Calculated properties

According to DFT-PBE, Ti5Se4 (space group I4/m) has a total magnetic moment per atom of 0.00 μB per atom.
At the r²SCAN+rVV10 level, CrSCl (space group P3m1) (remark: the magnetic order is undecided) shows a total magnetic moment per atom of 1.00 μB per atom.
According to DFT-HSE06, MgAl2Se4 (space group R-3m) has a total magnetic moment per atom of 0.00 μB per atom.
At the DFT-HSE06 level, Lu9Al7O24 (space group R-3c) shows a total magnetic moment per atom of 0.00 μB per atom.